rhombohedral RuSrO₃ [R3̄c] / GGA-PBEsol / Drude plasma energy ħω_p in the majority-spin channel 0.70 eV / majority-spin density of states at the Fermi level 0.094 per eV per atom / majority-spin electron–phonon coupling constant λ 0.18 / λtr (majority spin) 0.17 / plasma frequency of the minority-spin carriers 2.8 eV / minority-spin density of states at the Fermi level 0.24 per eV per atom
cubic Tl₃Eu [Pm3̄m] / GGA-PBEsol / plasma energy of the carriers of each spin 4.0 eV / density of states at the Fermi level per spin 0.37 per eV per atom / λep in each spin channel 0.47 / transport e-ph coupling strength for each spin direction 0.51